[BLYP+D3] AgCuS in Pnma, orthorhombic, (100) facet, slab thickness = 11.9 Å: ionization energy = 3.03 eV
[DFT-PBEsol] Cs2MgI4 in I4/mmm, tetragonal, (100) facet, slab thickness = 11.6 Å: ionization energy = 5.21 eV
[DFT-PBEsol] NaAuO2 in Cmcm, (100) surface, 7.2 Å film: ionization energy = 4.58 eV
[DFT-PBEsol] SnGe4S2Te3 in R3m, rhombohedral, (11-20) facet, slab thickness = 8.1 Å: ionization energy = 4.76 eV
[r2SCAN+rVV10] AuCuSeS3 in P2_1/m, monoclinic, (001) facet, slab thickness = 15.3 Å: ionization energy = 5.15 eV
[DFT-r2SCAN] In4Se3S, two-dimensional structure (remark: doubtful): ionization energy = 6.26 eV
[revTPSS] Sc2SbAsSTe5, two-dimensional structure (remark: doubtful): ionization energy = 4.94 eV
[HSE03] Hf2Sn3Se10 in C2/m, monoclinic, two-dimensional structure, 1 ML: ionization energy = 6.29 eV
[HSE06+D3] NbSe2Cl2 in P-1, triclinic, two-dimensional structure, thickness of 2 layers: ionization energy = 5.85 eV
[DFT-HSE06] Bi2S2Se, neutral Bi-on-S antisite in a sheet, 35-atom cell (remark: doubtful): ionization energy = 6.40 eV
[r2SCAN+rVV10] PbSnSSe in R3m, rhombohedral, (11-20) facet, slab thickness = 6.3 Å (remark: doubtful: the cells may differ in a second way, such as a distortion that only some of them made, so their differences needn't come from the stated change): ionization energy = 4.42 eV
[DFT-HSE06] K5HBr4 in I4/mmm, tetragonal, (110) facet, slab thickness = 13.0 Å: ionization energy = 5.05 eV
[MGGAC] scheelite LiYF4, (001) facet, slab thickness = 13.3 Å: ionization energy = 9.47 eV
[DFT-r2SCAN] Rb2PoCl6 in I4/m, tetragonal, (101) facet, slab thickness = 17.9 Å: ionization energy = 6.92 eV
[DFT-r2SCAN] Mg3ZnO4 in P4/nmm, (100) surface, 4.5 Å film: ionization energy = 4.13 eV
[DFT (LDA)] MgSnN2 in I-42d, tetragonal, (110) facet, slab thickness = 8.5 Å: ionization energy = 5.41 eV
[DFT-r2SCAN] Cu3Nb2O8 in P-1, triclinic, (010) facet, slab thickness = 14.4 Å (remark: not the ground state): ionization energy = 3.41 eV
[DFT-HSE06] InGa3Al2N6 in P31m, trigonal, (10-10) facet, slab thickness = 9.6 Å: ionization energy = 6.69 eV
[PBEsol+D3(BJ)] BaCaSn in Pnma, (001) surface, 19.1 Å film: ionization energy = 1.50 eV
[DFT-r2SCAN] Ag2GeS3 in P2_1/c, monoclinic, (001) facet, slab thickness = 11.7 Å: ionization energy = 5.72 eV
[DFT-PBEsol] NbO2 in P2_1/c, monoclinic, (001) facet, slab thickness = 5.1 Å: ionization energy = 4.88 eV
[HISS] La3Ti2N6, (101) thin film, approximately 8 Å thick, indexed in the ordered unit cell, with V on the outermost Ti sites: ionization energy = 4.84 eV
[HISS] KLiMgO2 in C2/m, (110) surface, 9.5 Å film: ionization energy = 4.94 eV
[DFT (LDA)] Cd2Hg2SSe3 in P3m1, trigonal, (11-20) facet, slab thickness = 4.3 Å: ionization energy = 6.00 eV
[DFT-HSE06] LiCl2 in P-1, triclinic, (100) facet, slab thickness = 17.5 Å: ionization energy = 8.04 eV
[DFT-PBEsol] PbCuF4 in C2/m, monoclinic, (010) facet, slab thickness = 5.7 Å (remark: doubtful: the cells may differ in a second way, such as a distortion that only some of them made, so their differences needn't come from the stated change): ionization energy = 6.75 eV
[DFT-r2SCAN] BeZnS2 in Pmc21, (010) surface, 6.3 Å film: ionization energy = 6.33 eV
[DFT-HSE06] Zn4SSe2Te in R3m, rhombohedral, (11-20) facet, slab thickness = 4.0 Å: ionization energy = 6.37 eV
[DFT-r2SCAN] Ba2MgF6 in P-3m1, trigonal, (10-10) facet, slab thickness = 9.9 Å: ionization energy = 6.15 eV
[PBEsol+D3] PbZnTe2, neutral Te vacancy (next to 3 Pb) in a sheet, 36-atom cell (remark: doubtful): ionization energy = 5.08 eV
[HSE03] Zr2TiS4Se2 in Cm, monoclinic, two-dimensional structure, 1 ML (remark: doubtful): ionization energy = 6.30 eV
[DFT-HSE06] KTbS2 in R-3m, (11-20) surface, 8.0 Å film: ionization energy = 5.13 eV